Q: What does r²SCAN give for a H interstitial defect (H_i) in Ca3Pd15Bi2 in P-6m2?
A: The E_b of one added H atom is 0.79 eV and the lattice volume expansion due to a single hydrogen interstitial is 3.0 Å^3.